{"compound": "2H-WSSe", "system": "(0001) plane strained biaxially by +2%", "method": "optB88-vdW", "effective mass of electrons [m_0]": 0.50}